r²SCAN on PBEsol geometries run on nickel disilicide (NiSi₂) (space group Fm3̄m, No. 225), C randomly substituted for Si, defect-to-lattice-site ratio 2.9:100, corresponding to 4% of the silicon positions finished: approx. Ni share of PDOS(EF) = 66 %, approx. Si share of PDOS(EF) = 32 %, approx. C share of PDOS(EF) = 3 %
GGA-PBEsol run on cobalt aluminide (CoAl) (space group Pm3̄m, No. 221), Co randomly substituted for Al, starting from ferromagnetic order, with defects on 12% of aluminum positions, or 6.1 out of 100 sites in the crystal finished: approx. Co share of PDOS(EF) = 100 %, approx. Al share of PDOS(EF) = 0.0 %
r²SCAN on PBEsol geometries run on copper dialuminide (CuAl₂) (space group I4/mcm, No. 140), O atoms randomly occupying interstitial sites, 11.9 for every 100 atomic sites of the perfect crystal (remark: a cell changed shape, which a film might not allow) finished: approx. Cu share of PDOS(EF) = 56 %, approx. Al share of PDOS(EF) = 38 %, approx. O share of PDOS(EF) = 6 %
r²SCAN on PBEsol geometries run on titanium disilicide (TiSi₂) (space group Fddd, No. 70), B randomly substituted for Si, defect-to-lattice-site ratio 6.2:100, corresponding to 9% of the silicon positions finished: approx. Ti share of PDOS(EF) = 82 %, approx. Si share of PDOS(EF) = 16 %, approx. B share of PDOS(EF) = 2 %